Simulation summary

Crystal & Symmetry & Theory & Result \\
\hline
Na$_2$Ba$_2$O$_6$ & I2$_1$3, No. 199 & HSE06 & calculated minimum vertical gap between the valence and conduction bands 4.80 eV \\
NbIBr$_2$Cl & Immm, No. 71 & HSE06 & calculated band gap 1.6 eV \\